Measurements on unstrained Mg2Si (Fm-3m) find a density of 2 g/cm³ (293 K, approximate value). With HSE, we obtain for cubic magnesium silicide (under uniaxial strain of -2.4% in the [001] direction) a crystallographic density D<sub>x</sub> of 2.042 g/cm^3, a mean nearest-neighbour distance of 2.726 Å, a minimum first-shell coordination distance d<sub>min</sub> of Si of 2.726 Å, a longest Si–X distance (X = first-shell neighbor) of 2.726 Å and an average lateral strain of 0.406 %. With HSE, we obtain for orthorhombic barium magnesium selenide BaMgSe<sub>2</sub> (Pmmn, orthorhombic) a crystallographic density D<sub>x</sub> of 4.604 g/cm^3, a mean nearest-neighbour distance of 2.763 Å, a lattice constant a of 4.382 Å, a b lattice parameter of 5.295 Å, a unit-cell edge length c of 9.937 Å and an average distance between each Se atom and its closest neighbour of 2.625 Å. Calculations on Hf3Co6Al2In (Immm) with r²SCAN yield a crystallographic density D<sub>x</sub> of 10.46 g/cm^3, a mean nearest-neighbour distance of 2.580 Å, a lattice constant a of 4.291 Å, a b lattice parameter of 6.078 Å, a unit-cell edge length c of 12.88 Å and a mean interatomic distance between aluminum and its 8 nearest neighbouring atoms of 2.602 Å. With r²SCAN, we obtain for tetragonal intermetallic Nb<sub>4</sub>Co (I4/m, tetragonal) a crystallographic density D<sub>x</sub> of 8.672 g/cm^3, a mean nearest-neighbour distance of 2.745 Å, a lattice constant a of 7.089 Å, a unit-cell edge length c of 3.281 Å and a ⟨d⟩ from the Co site to its 8 NNs of 2.745 Å.